DFT results

Formula, Space group, System, Theory, Remark, Surface energy [J/m²], experiment
(111)-oriented AlBeB surface, F-43m, -, r2SCAN, -, 1.62, -
(100)-oriented RuHf4Sr23O32 surface, Cmmm, -, r2SCAN, -, 1.55, -
(11-3)-oriented PtLa2CaO6 surface, P21/c, -, r²SCAN+rVV10, -, 1.52, -
(211)-oriented Rh5Mg2SiB2 surface, P4/mbm, -, r2SCAN, -, 2.16, -
ScNi2, Fd-3m, "(311) surface, no spin", r2SCAN, -, 2.06, -
(110)-oriented Co4Fe5Ge surface, C2/m, -, r2SCAN, -, 2.55, -
CuNbO3, C2/m, (110) surface, r2SCAN, -, 0.59, -
(100)-oriented B2 AgSc surface, Pm-3m, -, r2SCAN, -, 1.44, -
(120)-oriented palladium monotelluride surface, P42/m, -, r²SCAN+rVV10, -, 0.71, -
(100)-oriented CsCl-type magnesium oxide surface, -, -, r2SCAN, perhaps lowered by a distortion, 4.12, "MgO (NaCl type, Fm-3m): surface energy 1.15 J/m² ((100) face)"
(101)-oriented Pt2Ca2Ge surface, C2/c, -, r2SCAN, -, 0.95, -
(2-1-11)-oriented Hf6C surface, P-31m, -, r2SCAN, -, 2.01, -